{"compound": "Li₃LuBr₆", "space_group": "No. 146", "method": "PBEsol+D3", "cell volume per atom [Å³/atom]": 24.0}
{"compound": "HfSnGe2O8", "space_group": "Cmm2", "method": "r²SCAN", "effective mass of electrons [m_e]": 0.30}
{"compound": "ZnCd3SSe2Te", "space_group": "P1", "method": "HSE06", "remark": "doubtful: it includes the strain energy of another functional's geometry", "energy relative to the composition-weighted average of Zn₄SSe₂Te and Cd₄SSe₂Te in their I4̄ forms [meV atom⁻¹]": 4.454}
{"compound": "LiCa₂BiO", "space_group": "No. 123", "method": "r²SCAN", "E_f [eV per atom]": -1.82}
{"compound": "SnGe12Si3", "space_group": "P3m1", "system": "-1.5% biaxial strain in the (0001) plane", "method": "r²SCAN", "min. optical phonon freq. at Γ (imag. as negative) [cm^-1]": 33.26}
{"compound": "CaO₃", "space_group": "No. 41", "method": "optB88-vdW", "E_f [eV per atom]": -1.78}
{"compound": "Ta₃Te", "space_group": "No. 223", "method": "PET-OMAD-S (machine-learned potential)", "longitudinal sound speed in the polycrystalline material [km s⁻¹]": 4.453, "transverse wave speed cT in a polycrystalline solid [km s⁻¹]": 2.420, "θD from the mean sound velocity [K]": 306.5}
{"compound": "Ir₄Ni", "space_group": "No. 166", "system": "(0001) biaxial strain, ε = -1%", "method": "LDA", "near-Fermi-level density of states (DOS, window half-width ≈ 0.2 eV) [states/eV per atom]": 1.177}
{"compound": "Hf₂Au₃Ag", "space_group": "No. 99", "method": "PBEsol", "min. optical phonon freq. at Γ (imag. as negative) [cm^-1]": 54.64}
{"compound": "HfNiP", "space_group": "No. 187", "method": "r²SCAN", "min. optical phonon freq. at Γ (imag. as negative) [cm^-1]": 131.4}
{"compound": "beta-GaSe", "system": "at p = 2 GPa", "method": "r²SCAN+D3(BJ)", "remark": "doubtful: the differences between the cells may be largely numerical noise or rounding", "min. optical phonon freq. at Γ (imag. as negative) [cm^-1]": 31.25}
{"compound": "FrAgCu2Se2", "space_group": "C2/m", "system": "+1% biaxial strain in the (010) plane", "method": "HSE06", "calculated direct band gap [eV]": 2.687}
{"compound": "GeSi7", "space_group": "I-42m", "system": "+1% biaxial strain in the (001) plane", "method": "LDA", "calculated band gap [eV]": 0.29}
{"compound": "MgMnNi2C", "space_group": "P4/mmm", "method": "r²SCAN", "remark": "not the ground state; doubtful", "E_f [eV per atom]": -0.09}
{"compound": "ordered Ge₀.₇₅Si₀.₂₅", "space_group": "No. 115", "method": "HSE06", "remark": "doubtful: it includes the strain energy of another functional's geometry", "E_f [eV per atom]": 0.01}
{"compound": "SnZr₃STe₇", "space_group": "No. 156", "system": "(0001) biaxial strain, ε = -3.6%", "method": "LDA", "calculated band gap [eV]": 0.00}